First-principles data

Task: estimate the DFT-r2SCAN result for LaNiAs2 (space group No. 63).
Answer: mean interband ε″ (800–2500 nm) 24

Q: What does DFT-r2SCAN give for KCuF6 (space group No. 166)?
A: The E_f is -1.62 eV per atom.